BaSi4O9 (space group P-6c2, hexagonal), Sb replacing Si (6-fold site), sublattice concentration 1/8
functional: GGA-PBEsol
substitution energy: 5.5 eV

SnBa5Ge2 (space group Fmmm, orthorhombic), Rb replacing Ba (14-fold site), sublattice concentration 1/20
functional: GGA-PBEsol
substitution energy: 0.8 eV

SC16 gallium arsenide (space group Pa-3, cubic), Ir replacing Ga, sublattice concentration 1/16
functional: SevenNet-0 (machine-learned potential)
substitution energy: 0.6 eV

double perovskite ZnUBa2O6, Sr replacing Ba, sublattice concentration 1/8
functional: HSE
substitution energy: 0.3 eV